Computed values

We ran PBEsol on r2SCAN geometries on interstitial H (1.6 Å into the amorphous HfO2 from the electrode's outer plane; nearest its centre are H at 0.0 Å, Ti at 1.8 Å and Hf at 2.0 Å) in a stack of metal-insulator-metal stack (amorphous HfO2, TiN(001) electrodes) (remark: atoms' shifts narrowly missed their lab check; one small model of the interface; the stack has a lower, rebuilt form; includes a wider rearrangement of the stack; atoms move off their sites) and found that its defect-induced initial-state ΔEB(Ti 2p) for one atom at a distance of 1.8 Å from the defect center is -0.42 eV, its defect-induced initial-state ΔEB(Hf 4f) for one atom at a distance of 2.0 Å from the defect center is 0.42 eV, its defect-induced initial-state ΔEB(O 1s) for one atom at a distance of 2.0 Å from the defect center is -0.29 eV, its defect-induced initial-state ΔEB(Hf 4f) for one atom at a distance of 2.1 Å from the defect center is 0.68 eV, its initial-state contribution to the defect-induced N 1s binding-energy shift ΔEB of an individual atom 2.5 Å from the defect center (algebraically lower of 2 distinct shifts at that distance) is -0.11 eV and its defect-induced initial-state N 1s binding-energy shift for one atom 2.5 Å from the defect center (higher-valued of 2 site types at that distance) is 0.00 eV.
We ran PBEsol on r2SCAN geometries on O on N's site (in the electrode's outer plane; nearest its centre are O at 0.0 Å, Ti at 2.1 Å and Ti at 2.2 Å) in a stack of amorphous SiO2 film with TiN(001) top and bottom electrodes and 1.7 × 10¹⁴ cm⁻² of extra oxygen (remark: atoms' shifts narrowly missed their lab check; one small model of the interface) and found that its defect-induced initial-state ΔEB(Ti 2p) for one atom at a distance of 2.1 Å from the defect center is 0.10 eV, its initial-state contribution to the defect-induced Ti 2p binding-energy shift ΔEB of an individual atom 2.2 Å from the defect center (algebraically lower of 2 distinct shifts at that distance) is 0.01 eV, its defect-induced initial-state Ti 2p binding-energy shift for one atom 2.2 Å from the defect center (higher-valued of 2 site types at that distance) is 0.08 eV, its defect-induced initial-state Ti 2p binding-energy shift averaged over 2 atoms 2.3 Å from the defect center is 0.06 eV, its initial-state contribution to the defect-induced N 1s binding-energy shift ΔEB, averaged over 2 atoms 2.9 Å from the defect center (algebraically lower of 2 distinct shifts at that distance) is 0.00 eV and its defect-induced initial-state N 1s binding-energy shift averaged over 3 atoms 2.9 Å from the defect center (higher-valued of 2 site types at that distance) is 0.04 eV.
We ran PBEsol on r2SCAN geometries on interstitial O (1.8 Å into the amorphous Ta2O5 from the electrode's outer plane; nearest its centre are O at 0.0 Å, Ti at 1.8 Å and Ti at 1.8 Å) in a stack of amorphous Ta2O5 film with TiN(001) top and bottom electrodes and 5.2 × 10¹⁴ cm⁻² of extra oxygen (remark: atoms' shifts narrowly missed their lab check; one small model of the interface; includes a wider rearrangement of the stack; atoms move off their sites) and found that its defect-induced initial-state Ti 2p binding-energy shift averaged over 2 atoms 1.8 Å from the defect center is 0.14 eV, its defect-induced initial-state ΔEB(O 1s) for one atom at a distance of 2.6 Å from the defect center is 0.10 eV, its defect-induced initial-state ΔEB(N 1s) for one atom at a distance of 2.7 Å from the defect center is -0.05 eV, its defect-induced initial-state ΔEB(O 1s) for one atom at a distance of 2.8 Å from the defect center is -0.24 eV, its defect-induced initial-state ΔEB(N 1s) for one atom at a distance of 2.8 Å from the defect center is -0.60 eV and its defect-induced initial-state ΔEB(O 1s) for one atom at a distance of 2.9 Å from the defect center is -0.04 eV.